## an adlayer of atomic N on Rh(211), 1.07 nm² cell
RPBE//rev-vdW-DF2 results
mean energy of formation per adsorbate from N2(g) at 0.9 per nm²: -0.23 eV
mean energy of formation per adsorbate from N2(g) at 3.7 per nm²: -0.01 eV
mean energy of formation per adsorbate from N2(g) at 5.6 per nm²: 0.14 eV
mean energy of formation per adsorbate from N2(g) at 7.5 per nm²: 0.29 eV

## GaMe3 adsorbed on amorphous SiO2 with 4.1 OH per nm², coverage 0.69 per nm², intact
RPA@PBEsol//r²SCAN+rVV10 results
remark: not checked against measurements; one small patch, and a learned potential made the glass; the surface is metastable, as it has a lower form
adsorption energy, negative when adsorption is favourable: -0.55 eV

## bulk ZnO (P63mc) in which aluminum occupies 6.25% of the zinc positions (impurity density 2.6×10²¹ cm⁻³), periodic array of neutral dopants, at the undoped r2SCAN lattice, no spin-orbit coupling
LAK on r²SCAN geometries results
remark: not checked against measurements
doping shift ΔEv of the lowest-energy component of the split VB edge: -0.608 eV
spectral weight of the lowest sublevel of the split valence band edge: 9 %
doping-induced shift of the second-lowest VBM-derived level: -0.040 eV
spectral weight carried by the second-lowest component of the split valence band maximum: 75 %

## monoclinic La4C5Cl2 (space group No. 12), r2SCAN structure, axes b < c < a
r²SCAN + Boltzmann transport with a constant mean free path results
remark: this method missed its lab check; the bands' parts of the mean Hall coefficient nearly cancel, so unequal scattering could change even its sign
Hall carrier density at 295 K from the absolute value of the average Hall coefficient: 1.49 ×10²² cm⁻³
μ_Hall/ℓ (T = 295 K, MFP ℓ in nm): 1.45 cm2/V·s

## gas-phase dissociative ionization e⁻ + Hf(OMe)4(AsH3) → Hf(OMe)3(AsH3)⁺ + OCH3 + 2 e⁻
r²SCAN-D4//ωB97X-D3(BJ) results
remark: not checked against measurements
thermochemical threshold Eth(0 K): 9.41 eV

## hydroxylated bixbyite In2O3(111) with a bridging OH coverage of 3.4 per nm², in which 2.3 OH per nm² have been replaced by F, 1.78 nm² cell
HSE06//r²SCAN+rVV10 results
ΔE_vac vs. the unmodified surface (referenced to the potential deep in the slab): 1.04 eV

## bare Mo(110) slab, N atom (in C5H15N2Si; bonded to 2 C and Si) of reacted SiMe2(NMe2)2 (split into C5H15N2Si (on Mo) and CH3 (on Mo)), coverage 0.89 per nm²
r²SCAN ΔSCF on r²SCAN+rVV10 geometries results
remark: its lab check passed, but had no case like this; other products may be lower; the hole is probably overscreened in this small cell
binding energy of the N 1s photoemission line (zero at the Fermi level, calibrated using one measured line): 398.50 eV

## N dangling bond (backed by three Ga) near the interface of Si3N4 on the polar faces of Al0.25Ga0.75N, 1.0 Å into the Al0.25Ga0.75N from interface 2, the N face, (000-1), of Al0.25Ga0.75N against Si3N4
TASK results
remark: one site in one model; shallow levels aren't counted
equilibrium charge state with EF = E_VBM of Al0.25Ga0.75N: 0.00 e
stable charge state for the Fermi level at the Al0.25Ga0.75N conduction band minimum: -1 e

## As on an interfacial Si site (coincidence interface, Si-terminated CoSi2(111) / Ta-terminated WC-type TaN(0001)), one solute atom per 0.86 nm², matched at 7:12 surface cells, rotated by 10.9°, TaN strained by -2.2% and -2.2%
r²SCAN results
remark: this method missed its lab check; an idealized interface, with no sites tried inside the TaN; the conductor would break within itself first
ΔW_sep per solute atom (Rice-Wang), solute on the TaN fracture surface, negative for embrittlement: -1.30 eV
change in ideal work of separation per unit area on solute segregation, solute remaining on the TaN surface: -0.24 J/m²

## a-Si3N4 with an areal density of 4.3 per nm² for NH2 and 4.3 per nm² for NH, tetrakis(dimethylamido)hafnium adsorbed on a full inhibitor layer of butylamine (bound by BuNH2 → C4H11N*; 1.7 per nm²), less one molecule per cell,, 1.16 nm² cell, gas at 10 Pa
transition-state theory on HSE06-D3(BJ)//r²SCAN+rVV10 results
remark: not checked against measurements; one patch of a glass that a learned potential made; the slab has a lower form; with estimated vibrations
log10 θeq of the intact molecule at 250 °C, neglecting reactions: -5.3

## uncovered, distorted (100) face of TaN in its cubic phase, O atom (bonded to 2 Ta of the surface; one of 2 alike) of reacted O3 (split into 3 × O (on Ta)), coverage 0.65 per nm²
r²SCAN ΔSCF on r²SCAN+rVV10 geometries results
remark: not checked against measurements; the thin slab distorts; the surface is metastable, as it has a lower form; the slab is probably too thin, so it may be 0.4 eV off; other products may be lower
O 1s XPS chemical shift referenced to O bonded to O in gas-phase O3, with the work function of the surface without adsorbate added: -8.34 eV
initial-state term of ΔEB(O 1s) relative to O bonded to O in gaseous O3 (adsorbate-free work function φ added to the surface EB): -4.11 eV
final-state term of the O 1s CLS (ref. O bound to O in gas-phase O3, adsorbate-free surface WF added): -4.23 eV

## the reaction RuF5* + SiI3* → RuF4* + SiFI3* on Ru/Si-terminated CsCl-type RuSi(110)
rev-vdW-DF2 results
remark: this method puts whole depositions too far uphill
reaction energy at infinite separation of the adsorbed species: 0.21 eV

## the aqueous conversion of [TiOCl2(H2O)3] (distorted octahedral, singlet) to [TiCl2(OH)2(H2O)2] (octahedral, singlet), balanced by liquid water
ωB97M-V/SMD//B3LYP-D4 with no outer waters results
remark: not checked against measurements; a structure keeps a stray imaginary mode
ΔG⦵ at 25 °C: -2.1 kJ mol⁻¹

## amorphous oxide with a metal composition of In:Ga:Zn = 4:1:1, In atom (bonded to 5 O; 3.79 Å from the defect) at interstitial H (charge +1; as a hydroxyl; nearest metals In at 2.6 Å, In at 2.6 Å, In at 2.7 Å, In at 3.2 Å and In at 3.5 Å)
LAK on r²SCAN geometries results
remark: such values missed their lab check, which had only other elements; a learned potential made the glass; the structure isn't a minimum in HSE06
indium-115 quadrupolar coupling C_Q: -342 MHz

## In-Ga-O in the amorphous phase (In:Ga at. ratio 1:1), O atom (neighbours Ga at 1.84 Å (which has 4 O), In at 2.06 Å (4 O), In at 2.27 Å (6 O); H at 2.05 Å; 2.05 Å from the defect) at interstitial H (charge 0; as H on metal; nearest metals In at 1.9 Å, Ga at 2.3 Å, In at 2.5 Å, Ga at 2.9 Å and In at 3.1 Å)
LAK on r²SCAN geometries results
remark: a learned potential made the glass; the structure isn't a minimum in HSE06; this form is never the stable one in HSE06
s-like net spin within the atom's PAW radius: 0.005 electrons
spin-up minus spin-down p occupancy of the atom's PAW sphere: 0.143 electrons

## 2H-MoS2 (space group No. 194), Cu interstitial, with the pure elements as reservoirs
r²SCAN+rVV10 with HSE06 band edges results
remark: a lower state may be missing; not checked against measurements
defect formation energy at mid-gap: 0.87 eV
preferred defect charge q with the electron chemical potential at mid-gap: 1 e

## bare Co(0001) slab, surface Co atom (bonded to 9 Co, and to 2 F of the adsorbate; 0.2 Å above the adsorbate-free surface's top heavy atom; one of 2 alike) beside the adsorbed product of the step MoF6 → MoF5* + F*, coverage 1.19 per nm²
RPBE ΔSCF on r²SCAN+rVV10 geometries results
remark: its lab check passed, but had no case like this; its calibration, in a metal, may not carry over; the product may have lower forms; about the mean of a spin-split line
binding energy of the Co 2p3/2 photoemission line (zero at the Fermi level, calibrated using one measured line): 778.04 eV

## H-transfer step from adsorbed CH3CH2CH to the Ni(111) surface, CH3CH2CH* → CH3CH2C* + H*
harmonic transition-state theory on optB88-vdW//rev-vdW-DF2 results
remark: the same calculation in rev-vdW-DF2 missed its lab check on barriers; the saddle is mainly another motion than the bond's breaking
200 °C forward rate constant, log10(k/s⁻¹): 11.7
300 °C forward rate constant, log10(k/s⁻¹): 11.9
400 °C forward rate constant, log10(k/s⁻¹): 12.1
log₁₀(k_−1/s⁻¹), reverse step, per site with θ = 1 for each reacting adsorbate, T = 300 °C: 6.1

## gaseous RuF4⁺, doublet, cation of: ruthenium tetrafluoride
ωB97X-D3(BJ) results
remark: a ground state's spin is unsure
Ru–F distance (center to ligand): 1.754 Å
smallest F–Ru–F bond angle: 105 °
largest ∠F–Ru–F: 118 °

## first transition state in the aqueous oxidation of the Si-Ge bond of Si(GeH3)(OH)2-GeH3 (a cluster model of SiGe) by ClO⁻, 3 further explicit waters, etchant at 1 mol/L, multistep oxidation; at this point: Si-O forms
B3LYP-D4/C-PCM results
remark: the vibrations don't confirm a saddle
length of the Si–Ge bond to the leaving group: 2.397 Å
magnitude of the imaginary frequency ν‡: 25 cm⁻¹
internuclear distance of the nascent Si–O bond: 2.561 Å
angle between the incoming and leaving groups at the reaction center: 81 °

## clean copper (111) surface, reaction W(CO)6 → W(CO)5* + CO* (dissociative adsorption), 0.88 nm² cell
r²SCAN+rVV10 results
R(W-C) in the transition-state geometry, bond broken: 2.34 Å
lower bound on ν‡ (imaginary mode, absolute value): 45 cm⁻¹

## amorphous oxide with a metal composition of In:Ga:Zn = 1:1:4, Zn atom (bonded to 4 O; 2.23 Å from the defect) at interstitial H (charge -1; as a hydroxyl; nearest metals Zn at 2.2 Å, Zn at 2.7 Å, In at 2.7 Å, Zn at 2.7 Å and Zn at 2.8 Å)
r²SCAN results
remark: such values missed their lab check; a learned potential made the glass; it may ionize in a larger cell; metals trap two of the electrons, and in HSE06 such forms are almost never as stable as charge +1
⁶⁷Zn C_Q: 34.2 MHz
quadrupole asymmetry parameter η: 0.54

## an isolated pair of neutral V and Pt atoms, lowest electronic state found, head-on collision, by centre-of-mass energy
scalar-relativistic CCSD(T) results
remark: not checked against measurements; lacks spin-orbit coupling, which matters here; less sure, as one determinant describes the pair poorly
minimum approach distance at an energy of 1 eV: 1.650 Å

## wurtzite GaN alloyed with Zn and Ti at 8.33% and 8.33% of the cation sites, respectively, stress-free, one quasi-random Ga40Zn4Ti4N48 cell
GGA-PBEsol results
remark: not checked against measurements
a lattice parameter: 3.199 Å
lattice constant c: 5.182 Å

## gaseous BCl(PH3), name: chloro(phosphine)boron
B2GP-PLYP-D3(BJ)//ωB97X-D3(BJ) results
remark: not checked against measurements
anion VDE (rearranged anion structure): 0.73 eV

## the reactant complex of the gas-phase reaction Al(CH3CH(CH3)O)(CH3)2 + B(OH)(OSiH3)2 → Al(OB(OSiH3)2)(CH3CH(CH3)O)(CH3) + CH4, singlet; second reactant: a molecular model of boron's hydroxyl; surface modeled: silica
r²SCAN-D4//ωB97X-D3(BJ) results
remark: not checked against measurements
enthalpy relative to the separated reactants at 298 K: -122.4 kJ mol⁻¹

## GaN, N-on-Ga antisite defect, net spin 0 μB at charge 0 and 1 μB at charge -1, in a metastable form at charge 0
r²SCAN results
remark: such barriers missed their lab check, and real ones can be far lower
classical e⁻ capture barrier (CCD curve crossing, q_initial = 0): 0.00 eV
Marcus barrier for electron capture in charge state 0: 0.00 eV
Marcus barrier for hole capture in charge state -1: 0.54 eV

## cubic Au (space group No. 225), jump of one solute Re atom into a neighboring Au vacancy, 2.92 Å jump with fractional vector 0, 0.5, 0.5
r²SCAN results
remark: not checked against measurements; sensitive to the k-points; not relaxed in its magnetic state; may depend on the cell's size
migration energy Em: 1.03 eV

## polar orthorhombic (Pca21) HfO2 with La on 6.25% of the cation sites and compensating vacancies on 1.56% of the O sites, (001) film at +3% biaxial strain, one quasi-random Hf30La2O63 cell, single domain, axis 1 the long one and 3 along the polarization as counted from fluorite
GGA-PBEsol results
remark: not checked against measurements
C11: 21 GPa
C22: 288 GPa
C33: 289 GPa
C23: 73 GPa
C13: -7 GPa
C12: -24 GPa

## 4H-SiC (space group P63mc), B on C's site next to B on C's site, 4H polytype, charge +1, spin 1/2, on the quasi-cubic site of C and the quasi-cubic site of C, about C1 symmetry, nucleus: C with 4 Si at 1.88 to 1.90 Å, 2.97 Å from the atom with the most spin
r²SCAN on HSE06 geometries results
remark: probably depends on the cell's size
net spin within the atom's Voronoi cell: 0.105 electrons

## fourth transition state in the aqueous cleavage of the Si-N bond of Si(NHSiH3)2(NH2)-NH2 (a cluster model of silicon nitride) by water (helped by H2PO4⁻), 3 further explicit waters, etchant at 1 mol/L, associative path; at this point: H transfer
B3LYP-D4/C-PCM results
length of the Si–N bond to the leaving group: 1.990 Å
magnitude of the imaginary frequency ν‡: 657 cm⁻¹

## a-InGaZnO4 (cooling rate 3 K/ps), O atom (bonded to 1 In, 2 Ga and 1 Zn; 2.70 Å from the defect) at an O vacancy holding one H (charge +1; as H on metal; the missing O was bonded to 3 In; nearest metals In at 1.9 Å, In at 2.2 Å, In at 2.3 Å, Ga at 2.9 Å and Ga at 3.5 Å)
r²SCAN results
remark: such values missed their lab check; a learned potential made the glass
¹⁷O QCC (C_Q): 4.86 MHz
quadrupole asymmetry parameter η: 0.43